DFT results

(0001) face of ruthenium with 25% of its hcp hollows filled by oxygen in a 2×2 superstructure, C atom (in C2H5; bonded to 2 H and C, and to 2 Ru of the surface) of the adsorbed product of the step ZnEt2 → ZnEt* + Et*, coverage = 0.99/nm2 by r²SCAN ΔSCF on r²SCAN+rVV10 geometries (remark: not checked against measurements; the product may have lower forms) => C 1s BE shift referenced to C with 3 H and one C as bonded neighbours in diethyl zinc vapour, after addition of the adsorbate-free substrate's work function -1.38 eV, initial-state part of the C 1s shift (relative to C bonded to 3 H and C in gaseous ZnEt2, after adding the adsorbate-free surface's work function) 2.19 eV, final-state (screening) part of the C 1s shift (relative to C bonded to 3 H and C in gaseous ZnEt2, after adding the adsorbate-free surface's work function) -3.57 eV